{"compound": "O-vacancy defect in a-InGaZnO4 cooled at 270 K ps⁻¹", "system": "N = 168 atoms, sample 8, E_F − E_CBM = 0, with respect to ½O2", "method": "DD-PBE0", "remark": "a learned potential made the glass; not checked against measurements", "ΔE_f of the most stable configuration among the sites, q = 0 [eV]": 2.50}